{"compound": "WCl5 adsorbed on fluorinated bixbyite In2O3(111) with 3.4 bridging F per nm²", "system": "coverage 0.56 per nm², intact", "method": "r2SCAN+rVV10", "remark": "partly dissociated, with a bond stretched by over 18%; the gap nearly closes, so it's sensitive to the cell and method; a bond of the surface opens", "deformation energy of the surface [eV]": 4.68, "deformation energy of the adsorbate [eV]": 2.68, "interaction energy of the deformed adsorbate and surface [eV]": -10.55, "nonlocal dispersion term of the adsorption energy [eV]": -0.52, "zero-point energy change on adsorption [eV]": 0.03, "highest harmonic wavenumber of the adsorbate [cm-1]": 396}
{"compound": "MoF6 adsorbate on a clean AlN(10-10) substrate", "system": "coverage 1.08 per nm², intact", "method": "r2SCAN+rVV10", "remark": "the program warned about an electronic state; the gap nearly closes, so it's sensitive to the cell and method; at best metastable, as a reacted form is lower in r2SCAN+rVV10", "deformation energy of the surface [eV]": 0.68, "deformation energy of the adsorbate [eV]": 1.36, "interaction energy of the deformed adsorbate and surface [eV]": -4.89, "nonlocal dispersion term of the adsorption energy [eV]": -0.28}